## rhodium silicide (#62), interstitial Ar diffusion, host Si pushed off its site and replaced by Ar in the relaxed initial state
r²SCAN+rVV10 on rescaled r²SCAN geometries results
remark: not checked against measurements; the small cell strains the interstitial, raising its energy; the small cell strains the saddle, raising its energy; a lower path may have been missed
migration barrier for diffusion along [010] (without zero-point energy): 1.56 eV
migration barrier for diffusion along [010] (with zero-point energy from r2SCAN): 1.55 eV